When a nanosheet of monoclinic ordered PtS<sub>1.5</sub>Se<sub>0.5</sub> in C2/m (2 monolayers) is calculated with HSE06+D3, the cleavage energy E<sub>cl</sub> is 0.29 J/m^2.